First-principles data

formula	space group	functional	result
Ho₂Ni₃Si₅	Ibam	r2SCAN meta-GGA	nearest neighbours (Ni–Si) 2.26 Å; nearest neighbours (Ho–Si) 2.84 Å
Sc₂MnFe₅B₂	P4/mbm	r2SCAN meta-GGA	nearest neighbours (Fe–B) 2.15 Å; nearest neighbours (Mn–Fe) 2.53 Å; nearest neighbours (Sc–B) 2.55 Å
La2Co3RuP4	P-4m2	r2SCAN meta-GGA	nearest neighbours (Co–P) 2.26 Å; nearest neighbours (Ru–P) 2.38 Å; nearest neighbours (La–P) 3.01 Å
TaPdTe₂	P2₁/c	r2SCAN+rVV10	nearest neighbours (Pd–Te) 2.62 Å; nearest neighbours (Ta–Te) 2.79 Å
RbUTe2Cl	P21/m	r2SCAN+rVV10	nearest neighbours (U–Cl) 2.61 Å; nearest neighbours (U–Te) 3.00 Å; nearest neighbours (Rb–Cl) 3.21 Å
V₂Co₂Ir	P4/mbm	r2SCAN meta-GGA	nearest neighbours (V–Co) 2.31 Å; nearest neighbours (Co–Ir) 2.59 Å
TlCdSeCl	P3m1	r2SCAN+rVV10	nearest neighbours (Cd–Cl) 2.54 Å; nearest neighbours (Cd–Se) 2.65 Å; nearest neighbours (Tl–Cl) 3.08 Å
FrScCr₂O₈	P3̄	r2SCAN+U	nearest neighbours (Cr–O) 1.60 Å; nearest neighbours (Sc–O) 2.09 Å; nearest neighbours (Fr–O) 3.31 Å
TiTcRhSn	F-43m	r2SCAN meta-GGA	nearest neighbours (Tc–Sn) 2.72 Å; nearest neighbours (Ti–Rh) 2.72 Å; nearest neighbours (Ti–Tc) 2.72 Å
CaLaPtZn	Amm2	r2SCAN meta-GGA	nearest neighbours (Pt–Zn) 2.72 Å; nearest neighbours (La–Pt) 3.03 Å; nearest neighbours (Ca–Zn) 3.08 Å
BiZnO₂Cl	P2₁/m	r2SCAN+rVV10	nearest neighbours (Zn–O) 1.97 Å; nearest neighbours (Bi–O) 2.12 Å; nearest neighbours (Zn–Cl) 2.30 Å
Ca₂Pd₄Ga₃Sn	P4̄m2	r2SCAN meta-GGA	nearest neighbours (Pd–Ga) 2.46 Å; nearest neighbours (Pd–Sn) 2.64 Å; nearest neighbours (Ca–Pd) 3.28 Å
Hg7CdH12	P-1	r2SCAN meta-GGA	nearest neighbours (H–H) 0.75 Å; nearest neighbours (Hg–H) 2.87 Å; nearest neighbours (Hg–Cd) 3.06 Å
Cs₂Na₂B₁₀O₁₇	C2/c	r2SCAN meta-GGA	nearest neighbours (B–O) 1.35 Å; nearest neighbours (Na–O) 2.31 Å; nearest neighbours (Cs–O) 2.97 Å
Tl₂YbP₄O₁₂	I4̄	r2SCAN meta-GGA	nearest neighbours (P–O) 1.48 Å; nearest neighbours (Yb–O) 2.47 Å; nearest neighbours (Tl–O) 2.85 Å
SrIrSi	Cmce	r2SCAN meta-GGA	nearest neighbours (Ir–Si) 2.25 Å; nearest neighbours (Sr–Ir) 3.30 Å